DFT results

formula  space group  functional  result  measured
orthorhombic SrLaScO4  Cmc21  r2SCAN meta-GGA  mean electronic permittivity 4.21  -
monoclinic SrNb2V2O11  Cm  r2SCAN meta-GGA  mean electronic permittivity 4.54  -
orthorhombic La3AsO6  Cmc21  r2SCAN meta-GGA  mean electronic permittivity 4.03  -
orthorhombic MgTa2S4  Imm2  r2SCAN meta-GGA  mean electronic permittivity 11.18  -
orthorhombic RuGa2  Fddd  r2SCAN meta-GGA  mean electronic permittivity 24.88  -
monoclinic MgWO4  P2/c  r2SCAN meta-GGA  mean electronic permittivity 3.80; mean static permittivity 10.2; mean polar phonon 84 meV; mean phonon 51 meV  static permittivity 18 (298 K, eps11 component, 5-500 kHz)
trigonal Ge3TeSe2  P3m1  r2SCAN+rVV10 and r2SCAN  mean electronic permittivity 28.99  -
triclinic InSe3  P1  r2SCAN meta-GGA  mean electronic permittivity 8.10; mean static permittivity 12.0; mean polar phonon 14 meV; mean phonon 16 meV  -
hexagonal ordered W0.25Mo0.75Se2  P-6m2  r2SCAN meta-GGA  mean electronic permittivity 12.60; mean static permittivity 12.8; mean polar phonon 36 meV; mean phonon 25 meV  -
Li3(N2H4)(BH4)3  P21  r2SCAN meta-GGA  mean electronic permittivity 2.42  -
tetragonal AgInS2  -  r2SCAN meta-GGA  mean electronic permittivity 6.60; mean static permittivity 9.8; mean polar phonon 34 meV; mean phonon 21 meV  -
orthorhombic TiSnO4  Cmmm  r2SCAN meta-GGA  mean electronic permittivity 5.24  -
hexagonal PrCl2F  P63/mmc  r2SCAN meta-GGA  mean electronic permittivity 3.10; mean static permittivity 7.2; mean polar phonon 35 meV; mean phonon 24 meV  -
tetragonal Nb2Ir2GaSb  I-42d  r2SCAN meta-GGA  mean electronic permittivity 19.80  -
CuAu-type CuInTe2  -  r2SCAN+rVV10 and r2SCAN  mean electronic permittivity 11.84  CuInTe2 (chalcopyrite, I-42d): electronic permittivity 9.2
rhombohedral ScInSe2  R-3m  r2SCAN+rVV10 and r2SCAN  mean electronic permittivity 10.81  -